Calculations on CdSr₂PSb (Cmc2₁) with DFT (PBEsol) (remark: without LO-TO splitting) yield a highest zone-center phonon of 236 cm-1. Calculations on GaZnRhMg (F4̄3m) with HSE12s (remark: without LO-TO splitting) yield a highest zone-center phonon of 292 cm-1. With DFT (r2SCAN), we obtain for wurtz-stannite CdCu₂SiS₄ (at a pressure of 5 GPa) (remark: without LO-TO splitting) a highest zone-center phonon of 551 cm-1. Calculations on Ga₃Zn₃Te₂SeI₃ (P31m) with rVV10 (remark: without LO-TO splitting) yield a highest zone-center phonon of 266 cm-1. With DFT (r2SCAN), we obtain for GaIn₂AsPSb (Cm) (sheared by +1.12% between the [100] and [010] axes) (remark: without LO-TO splitting) a highest zone-center phonon of 339 cm-1. With PET-OMat-S+D3(BJ) (machine-learned potential), we obtain for SrRuZnH6 (R3m) (on the lattice of SrRuCdH6) (remark: without LO-TO splitting) a highest zone-center phonon of 1836 cm-1. Calculations on Sc7InN8 (I4/mmm) with DFT (PBEsol) (remark: without LO-TO splitting) yield a highest zone-center phonon of 619 cm-1. With DFT (r2SCAN), we obtain for cubic perovskite TlMgF₃ (remark: without LO-TO splitting) a highest zone-center phonon of 389 cm-1. With r²SCAN+D3(BJ), we obtain for beta-SeO₂ ((001) plane strained biaxially by +0.8%) (remark: without LO-TO splitting) a highest zone-center phonon of 934 cm-1. Calculations on Al₂In₂NP₃ (Amm2) ((001) plane strained biaxially by -4.5%) with GFN1-xTB (tight binding) (remark: without LO-TO splitting) yield a highest zone-center phonon of 426 cm-1. Calculations on Au₃Na₂KSbAs (R3m) with DFT (PBEsol) (remark: without LO-TO splitting) yield a highest zone-center phonon of 224 cm-1. With DFT (PBEsol), we obtain for ordered Ba₀.₈Ca₀.₂Te (I4/mmm) ((110) plane strained biaxially by +0.8%) (remark: without LO-TO splitting) a highest zone-center phonon of 160 cm-1. Calculations on VLi₃Se₂Te₂ (Cmm2) with MACE-MPA-0 (machine-learned potential) (remark: without LO-TO splitting) yield a highest zone-center phonon of 401 cm-1. With DFT (PBEsol), we obtain for NaKRbAs (P6₃mc) (with the lattice vectors of RbKNaSb) (remark: without LO-TO splitting) a highest zone-center phonon of 123 cm-1. With DFT (r2SCAN), we obtain for Ta2NbRu (P4/mmm) (remark: without LO-TO splitting) a highest zone-center phonon of 254 cm-1. Calculations on Pd₂SrRaO₆ (P3m1) with DFT (r2SCAN) (remark: without LO-TO splitting) yield a highest zone-center phonon of 617 cm-1.